First-principles data

Q: What does RPBE ΔSCF on r²SCAN+rVV10 geometries give for a Cl atom (in Cl3Ti; bonded to Ti) of the adsorbed product of the step TiCl4 → TiCl3* + Cl* on bare Al(111) (coverage 0.91 per nm²) (remark: not checked against measurements; the product may have lower forms)?
A: The ΔBE(Cl 2p3/2) vs. Cl bonded to Ti in TiCl<sub>4</sub>(g) (adsorbate-free surface work function Φ added) is -3.56 eV.

Q: What does PBEsol ΔSCF on r²SCAN+rVV10 geometries give for a Cl atom (bonded to 3 Ti of the surface) of the adsorbed product of the step WCl5 → WCl4* + Cl* on bare Ti(0001) slab (surface coverage 0.84 nm⁻²) (remark: not checked against measurements; the product may have lower forms)?
A: The ΔBE(Cl 2p3/2) vs. Cl bonded to H in HCl(g) (adsorbate-free surface work function Φ added) is -3.22 eV.

Q: What does HSE06 ΔSCF on r²SCAN+rVV10 geometries give for a Cl atom (bonded to 2 Hf of the surface) of reacted SiCl4 (split into Cl3Si (on O) and Cl (on Hf)) on HfO<sub>2</sub> (amorphous, 6.7 surface F per nm²) (surface coverage 0.84 nm⁻²) (remark: not checked against measurements; one small patch, and a learned potential made the glass; the surface is metastable, as it has a lower form; other products may be lower)?
A: The Cl 2p3/2 binding energy shift relative to Cl bonded to Si in gas-phase SiCl<sub>4</sub> is -2.80 eV.

Task: estimate the r²SCAN ΔSCF on r²SCAN+rVV10 geometries result for a Cl atom (bonded to Hf, and to La of the surface; one of 2 alike) of intact adsorbed HfCl4 on adsorbate-free hexagonal La<sub>2</sub>O<sub>3</sub>(0001) (surface coverage 0.83 nm⁻²) (remark: not checked against measurements; a little less sure, as it converged slowly).
Answer: Cl 2p3/2 binding energy shift relative to Cl bonded to Hf in gas-phase HfCl<sub>4</sub> -2.65 eV and final-state relaxation contribution to the Cl 2p3/2 chemical shift from chlorine bonded to hafnium in the free HfCl<sub>4</sub> molecule -1.08 eV